Computed values

GaLu₃O₆ (space group Cmc2₁)
functional: HSE06
formation energy per atom: -3.24 eV per atom

RuFeRa₃O₇ (space group I4mm)
functional: r2SCAN
formation energy per atom: -2.17 eV per atom

Bi₅Mg₄Li₇ (space group I-4)
functional: r2SCAN
formation energy per atom: -0.56 eV per atom

AlSCl (space group Iba2)
functional: r²SCAN+rVV10
formation energy per atom: -1.51 eV per atom

W₂PuO₇ (space group Cmc2₁)
functional: r2SCAN
formation energy per atom: -2.55 eV per atom

B1 MgSe
functional: PBE
formation energy per atom: -1.24 eV per atom
lab value: formation enthalpy -272.3 kJ/mol, or -1.411 eV/atom (rocksalt, 298 K)

Nb₂La₃N₆ (space group I4/mmm)
functional: PBE
formation energy per atom: -1.32 eV per atom

NbHSe₂ (space group P6₃/mmc)
functional: PBE
formation energy per atom: -0.77 eV per atom